Calculated properties

α-cristobalite SiO2(101) with 4.9 single silanols per nm², etch step (*O)2SiCl2 + HCl(g) → (*O)SiCl3 + *OH (HCl breaking the Si-O back bond; once the site has reacted with 1 HCl), 1.63 nm² cell by r²SCAN+rVV10 (remark: charges from the smooth valence density) → overall Bader (AIM) charge on the atoms of gas-phase origin at the TS geometry -0.02 e, total Bader charge of the gas-derived atoms in the adsorbed product state -0.04 e
bare (110) surface of InAs, etch step CH3F(g) → CH3 (on 1 As) + F (on 1 In) (CH3F breaking its C-F bond), 1.57 nm² surface cell by r²SCAN+rVV10 (remark: charges from the smooth valence density) → overall Bader (AIM) charge on the atoms of gas-phase origin at the TS geometry -0.28 e, total Bader charge of the gas-derived atoms in the adsorbed product state -0.88 e
bare monoclinic HfO2(-111), reaction TiCl4 → TiCl3* + Cl* (dissociative adsorption), 1.31 nm² supercell by r²SCAN+rVV10 (remark: charges from the smooth valence density) → Bader charge summed over the atoms from the gas phase, transition state -0.28 e, total Bader charge of the atoms that came from the gas, with the products adsorbed -0.30 e